Calculated properties

Q: What does MACE-MPA-0 (machine-learned potential) give for C6H28N6S6Ge2 (#2) (remark: without LO-TO splitting)?
A: The highest Γ-point phonon frequency is 3265 cm^-1.